PBEsol on HSE06 geometries run on magnesia, substitutional Pd impurity at the Mg site, charge -1, spin 1/2, about D4h symmetry, nucleus: Pd with 6 O at 2.24 to 2.38 Å, part of the defect and with the most spin (remark: transition-metal guests' couplings missed their lab check; the orbital term is left out, and may be large) finished: isotropic ¹⁰⁵Pd hyperfine coupling a = 70.7 MHz, axial ¹⁰⁵Pd hyperfine coupling b (A∥ = a + 2b) = 42.6 MHz